| formula | symmetry | system | method | remark | result |
|---|---|---|---|---|---|
| Al$_{2}$AsInP$_{2}$ | No. 156 | on the lattice of GaAl2P2As | PBEsol | - | hole mass (harmonic mean over directions) 0.286 m_e |
| Ge$_{5}$In$_{7}$ | No. 25 | - | HSE06 | - | density of states within about 0.4 eV of the Fermi level 0.371 states/eV per atom |
| SrFeRhAs2 | F222 | F222 order | HISS | doubtful: it includes the strain energy of another functional's geometry | energy relative to the I-4m2 order -27.54 meV/atom |
| P$_{6}$PdSr | No. 12 | - | sX-LDA | - | mean electron effective mass 0.17 electron masses |
| TiSnSSe3 | Cm | +1% biaxial strain in the (100) plane | rev-vdW-DF2 | - | density of states within about 0.2 eV of the Fermi level 0.338 states/eV per atom; energy relative to the unstrained cell 1.653 meV/atom; mean in-plane stress, positive in tension 0.895 GPa |
| AsGa$_{4}$NP$_{2}$ | No. 25 | - | PBEsol | - | formation energy -0.3 eV per atom |
| Mn3PtNi2 | Pmma | - | rSCAN | - | density of states within about 0.4 eV of the Fermi level 0.346 states/eV per atom; spin polarisation near the Fermi level -11.54 %; largest spin moment on one atom 3.882 μB |
| F$_{7}$PbSb | No. 2 | at 4 GPa | r2SCAN+rVV10 | - | volume 13 Å³ per atom |